Calculated properties

We ran transition-state theory on ωB97M-V//PBE0-D3(BJ) on the gas-phase reaction Ge(NEtMe)4 → Ge(NHMe)(NEtMe)3 + C2H4 (remark: not checked against measurements) and found that its log10 of the high-pressure-limit unimolecular rate constant k∞ in s⁻¹ at 200 °C is -16.8, its log10 of the high-pressure-limit unimolecular rate constant k∞ in s⁻¹ at 300 °C is -11.4 and its log10 of the high-pressure-limit unimolecular rate constant k∞ in s⁻¹ at 400 °C is -7.6.